Calculated properties

crystal; symmetry; system; theory; remark; result
tetragonal Mg₂CdZnO₄; P4/mmm, no. 123; -; r2SCAN+rVV10; -; "computed widest band gap in the vicinity of the Fermi level 1.198 eV; computed E_LUMO − E_HOMO 1.198 eV"
orthorhombic TiNb₃Ga₂(010); Cmmm, no. 65; thickness t = 13.0 Å; PBEsol; -; density of states within about 0.2 eV of the Fermi energy 0.996 states/eV per atom
orthorhombic Pt₆Ge₃Si(010); Amm2, no. 38; thickness t = 3.5 Å; r2SCAN+SOC; -; electron affinity χ 4.9 eV
tetragonal TiRhPdGa; I4̄m2, no. 119; In_Ga, 1 out of 8; rev-vdW-DF2; -; density of states within about 0.4 eV of the Fermi energy 0.588 states/eV per atom
V2CrMn; Fm-3m; (110) surface, 6.1 Å film; HISS; -; computed band gap 0.0 eV
trigonal InSnSb(112̄0); P3m1, no. 156; thickness t = 10.7 Å; SevenNet-l3i5 (machine-learned potential); -; surface energy γ 0.3 J/m²
cubic InN (indium nitride); F4̄3m, no. 216; Au_In, 1 out of 27; r2SCAN+rVV10; doubtful; substitution energy E_sub 4.7 eV
monoclinic Sc₂InN₃; P2/m, no. 10; Hg_In, 1 out of 4; TM; doubtful: it includes the strain energy of another functional's geometry; substitution energy E_sub 3.1 eV
hexagonal CaAu₅; P6/mmm, no. 191; Pd_Au (8-fold site), 1 out of 30; r²SCAN; doubtful; substitution energy E_sub -0.5 eV
orthorhombic AlBP₂(100); Pmn2₁, no. 31; thickness t = 8.6 Å; r²SCAN; -; electron affinity χ 3.9 eV
orthorhombic MgRuGa(100); Amm2, no. 38; thickness t = 10.5 Å; mBEEF; -; density of states within about 0.2 eV of the Fermi energy 0.504 states/eV per atom
tetragonal AgHg₂GaSe₄; I4̄2m, no. 121; -; PET-OMat-S (machine-learned potential); -; "C44 22.34 GPa; Poisson's ratio (Hill) 0.344; vL (polycrystal) 3.161 km/s; polycrystalline shear wave velocity 1.542 km/s; elastic Debye temperature θD 169.3 K"